Task: estimate the r²SCAN result for Sn6CO2 (P-31m).
Answer: volume 20 Å³ per atom